DFT results

formula & symmetry & system & theory & remark & theoretical VBM–CBM gap [eV] \\
\hline
intermetallic V$_3$W$_3$Mo$_2$ (1 0 0) & Immm & 7.7 Å thick film & hybrid DFT (HSE06) & - & 0.00 \\
intermetallic TaWMo$_2$ & - & thin (010)-oriented layer, about 9 Å thick, orientation given in the ordered crystal's axes, with titanium in place of the outermost molybdenum & hybrid DFT (HSE06) & - & 0.00 \\
Mg$_2$CdZn$_2$S$_5$ (magnesium cadmium zinc sulfide) & I$\bar{4}$m2 & (1 0 0) facet, 5.9 Å thick film & N12 & - & 2.49 \\
B$_4$As$_3$P & P6$_3$mc & - & hybrid DFT (HSE06) & - & 1.67 \\
intermetallic FeRhNi$_2$ (1 0 0) & I4/mmm & 5.3 Å thick film & DFT (PBEsol) & - & 0.00 \\
intermetallic Ni$_2$AuSn$_4$ (11$\bar{2}$0) & R$\bar{3}$m & 4.2 Å thick film & HSEsol & - & 0.00 \\
intermetallic TaTi$_3$V$_6$Cu$_2$ & R3m & - & r2SCAN+SOC & - & 0.00 \\
HfIn$_2$SiO$_7$ (0 1 0) & Cm & 8.8 Å thick film & HISS & - & 5.13 \\
intermetallic NiAuAgIn$_2$ & P3m1 & - & GAM & - & 0.00 \\
RbIn$_4$I$_5$ (rubidium indium iodide) & - & thin (100)-oriented layer, ~11 Å slab cut parallel to {310} of the cubic parent structure, with Tl occupying the outermost In sites & DFT (r2SCAN) & - & 2.32 \\
Zr$_2$PtGe (zirconium platinum germanide) & P2$_1$/m & - & hybrid DFT (HSE06) & - & 0.00 \\
intermetallic Ag$_7$Cu$_3$ & Amm2 & - & hybrid DFT (HSE06) & - & 0.00 \\
CsUAuSe$_3$ (cesium uranium gold selenide) & Cmcm & (1 1 0) facet, 8.0 Å thick film & r2SCAN+SOC & - & 0.59 \\
TlScGeCl$_6$ (11$\bar{2}$0) & P312 & 6.7 Å thick film & hybrid DFT (HSE06) & - & 4.68 \\
intermetallic NbRuCo (10$\bar{1}$0) & P6$_3$/mmc & 14.5 Å thick film & DFT (r2SCAN) & doubtful & 0.00 \\
Ca$_2$CoNaN (calcium cobalt sodium nitride) & P4/mmm & - & hybrid DFT (HSE06) & - & 0.00 \\